Simulation summary

AlCuMn (No. 129) by MACE-MPA-0 (machine-learned potential) -> G_H 69.50 GPa, VRH Young's modulus 181.1 GPa, C11 211.1 GPa, C12 95.86 GPa, C13 145.1 GPa, C33 195.9 GPa
NaAlH4 (Cmcm) by LDA -> ΔH_f -0.21 eV atom⁻¹; vs measured: NaAlH4 (I41/a): formation enthalpy -27 kcal/mol (298 K)